DFT results

r2SCAN+rVV10 gives the (1 1 -1) facet of NaInSi2O6 clinopyroxene a surface energy γ of 1.1 J m-2.

r2SCAN+rVV10 predicts that the (0 0 1) facet of Ca3La8N9H2 in #12 (differently terminated) has a surface energy γ of 0.9 J m-2.

r2SCAN+rVV10 gives the (1 1 2) facet of Ba2InSbSe5 in #36 a surface energy γ of 0.6 J m-2.

r2SCAN+rVV10 predicts that the (2 0 -1) facet of K2Zn3O4 in #15 has a surface energy γ of 0.8 J m-2.

r²SCAN gives the (100) surface of La2Pd2Cd in P4/mbm a surface energy γ of 1.0 J m-2.

r²SCAN predicts that the (0001) facet of ZnSiAs2 in #160 has a surface energy γ of 0.5 J m-2.

GGA-PBE gives the (2 1 1) facet of BaZn in #221 a surface energy γ of 0.5 J m-2.

r²SCAN predicts that the (1 1 0) facet of antiperovskite Sc3InN has a surface energy γ of 1.9 J m-2.

r²SCAN predicts that the (0 0 1) facet of MgBeC in #129 has a surface energy γ of 1.0 J m-2.

r2SCAN+rVV10 predicts that the (0 0 1) facet of CsNiRu2As3 in #71 (spin-unpolarized) has a surface energy γ of 0.4 J m-2.

r²SCAN predicts that the (0 4 1) facet of HfSi2 in #65 has a surface energy γ of 1.5 J m-2.

r2SCAN+rVV10 gives the (010) surface of AuIn in Cmcm a surface energy γ of 0.9 J m-2.

r2SCAN+rVV10 predicts that the (10-14) facet of layered α-LiAlO2 has a surface energy γ of 1.3 J m-2.

r2SCAN+rVV10 predicts that the (1 0 1) facet of Tl3AgO2F4 in #11 has a surface energy γ of 0.5 J m-2.

r²SCAN predicts that the (1 1 0) facet of inverse perovskite Ba3PbO has a surface energy γ of 0.5 J m-2.

GGA-PBE predicts that the (10-11) facet of NiAs-type IrSb has a surface energy γ of 0.9 J m-2.

r2SCAN+rVV10 predicts that the (0001) facet of LiAsF6 in #148 has a surface energy γ of 0.4 J m-2.

r²SCAN predicts that the (20-21) facet of LaPd3Ga2 in #191 has a surface energy γ of 1.2 J m-2.

r2SCAN+rVV10 predicts that the (0001) facet of Na2Zr6N7 in #164 has a surface energy γ of 0.5 J m-2.

r2SCAN+rVV10 predicts that the (0 1 0) facet of BN in #42 has a surface energy γ of 0.2 J m-2.

GGA-PBE predicts that the (111) surface of BaSrIr in F-43m has a surface energy γ of 0.4 J m-2.

GGA-PBE predicts that the (111) surface of MgAg2Cd in Fm-3m has a surface energy γ of 0.9 J m-2.

r2SCAN+rVV10 gives the (0001) surface of K2PbCl6 in P-31m a surface energy γ of 0.0 J m-2.

r2SCAN+rVV10 predicts that the (0001) facet of CsInZr2O6 in #162 has a surface energy γ of 0.3 J m-2.